Computed values

- aqueous [Cr(HSO<sub>4</sub>)(H<sub>2</sub>O)<sub>5</sub>]²⁺ ion, octahedral, quartet, ligand bound by 1 sulfuryl O, protonated at sulfuryl O; ligand, in any protonation state: sulfate: B3LYP-D4/C-PCM with no outer waters bond distance d(O–H) for the H with the most positive atomic charge 0.976 Å, zero-point energy 414.2 kJ/mol, coordination number of Cr 6
- Hf(NMe2)4 adsorbed on fluorinated anatase TiO2(001), with 4.7 terminal F per nm², coverage 0.78 per nm², intact: RPBE-D3//r2SCAN+rVV10 (remark: not checked against measurements; the real surface's reconstruction is left out; at best metastable, as a reacted form is lower in r2SCAN+rVV10) adsorption energy, negative when adsorption is favourable -2.39 eV
- (101) surface of α-cristobalite SiO<sub>2</sub> with 4.9 Q³ silanols/nm², band of the antisymmetric deformation of CH3 bonded to O (2 modes per cell) at the reacting site after the step O-HfCl3* + MeOH → O-HfCl2(OMe)* + HCl (earlier: HfCl4 binds at O-H and loses Cl as HCl), simulation cell of 1.6 nm²: rev-vdW-DF2 (remark: such values missed their lab check in r2SCAN+rVV10; the product may have lower forms) intensity-weighted ⟨ν̃_harm⟩ 1441 cm^-1
- first intermediate in the aqueous cleavage of the Si-B bond of SiF3-BH3⁻ (a cluster model of boron-doped silicon) by HF, 3 further explicit waters, etchant at 1 mol/L, associative path; at this point: adduct: ωB97M-V/SMD//B3LYP-D4 WBI(Si–B_leaving) 0.96, IAO net charge q(Si) of the central atom 1.73 e, IAO charge on the leaving B -0.84 e